DFT results

Crystal & Symmetry & System & Theory & Remark & Workfunction [eV] \\
\hline
SrMg$_{5}$In$_{2}$ & Immm & (010) surface plane, 4.3 Å thin film & TM & - & 3.2 \\
Nb$_{4}$VC$_{5}$ & C2/m & (110) surface plane, 8.8 Å thin film & GGA-PBEsol & - & 3.6 \\
Sc$_{2}$O & I4$_{1}$/amd & (100) surface plane, 10.9 Å thin film & r2SCAN+D3(BJ)-ATM & - & 2.6 \\
Ta$_{5}$Au & Cmmm & (100) surface plane, 6.9 Å thin film & r2SCAN+SOC & - & 4.2 \\
SrIrZn$_{2}$ & R$\bar{3}$m & (11$\bar{2}$0) surface plane, 10.7 Å thin film & OFR2 & - & 3.5 \\
Y$_{3}$As$_{2}$Bi & P$\bar{3}$m1 & (10$\bar{1}$0) surface plane, 3.6 Å thin film & GGA-PBEsol & - & 4.0 \\
YCu$_{2}$Si$_{2}$ & - & (100)-cut slab, thickness: approx. 8 Å & LDA & - & 4.2 \\
Rh$_{2}$NiZn$_{3}$ & P$\bar{3}$m1 & (10$\bar{1}$0) surface plane, 10.8 Å thin film & HSE12s & - & 4.5 \\
Zr$_{4}$C$_{3}$P & R$\bar{3}$m & (11$\bar{2}$0) surface plane, 6.7 Å thin film & GGA-PBEsol & - & 3.5 \\
Ag$_{2}$In$_{3}$Bi & Fmm2 & (110) surface plane, 9.9 Å thin film & r2SCAN+SOC & - & 4.0 \\
CaRh2GaGe & I4mm & (100) surface, 4.2 Å film & SG4 & - & 4.0 \\
ZrRh$_{8}$Sb$_{2}$ & Immm & (001) surface plane, 12.1 Å thin film & r2SCAN+SOC & - & 4.8 \\
Ta4FeRh & - & (101) film, about 8 Å thick, with Mn for the outermost Fe & GGA-PBEsol & - & 4.4 \\
SrAuAg & P$\bar{6}$m2 & (11$\bar{2}$0) surface plane, 7.1 Å thin film & HSE & doubtful & 3.4 \\
BaPdGe$_{2}$ & R$\bar{3}$m & (10$\bar{1}$0) surface plane, 12.4 Å thin film & LDA & - & 3.3 \\
V$_{2}$Te$_{3}$ & C2/m & nanosheet, 2-layer-thick film & rVV10 & - & 4.8 \\
FeIr$_{2}$Pt & I$\bar{4}$m2 & (100) surface plane, 7.6 Å thin film & HSE & doubtful & 5.1 \\
Ti4SnPN2 & P-6m2 & (11-20) surface, 4.7 Å film & r²SCAN & - & 3.7 \\
VAu$_{3}$ & P4/nmm & (001) surface plane, 13.3 Å thin film & r2SCAN+SOC & - & 5.0 \\
ZrTiSn & - & (001)-cut slab, slab thickness of about 8 Å, indexed in the ordered cell, Sn atoms nearest the surface replaced with Si & HSE12 & - & 3.3 \\
LaZnAsN & R3m & (11$\bar{2}$0) surface plane, 5.9 Å thin film & GGA-PBEsol & - & 4.0 \\
YB$_{2}$C$_{2}$ & I4/mcm & (101) surface plane, 10.6 Å thin film & r²SCAN & - & 3.1 \\
Mg$_{8}$AuAl$_{2}$ & Immm & (001) surface plane, 7.1 Å thin film & GGA-PBEsol & - & 4.0 \\
TiMoReS6 & Cm & sheet, 1 layer & r2SCAN+D3(BJ) & - & 5.6 \\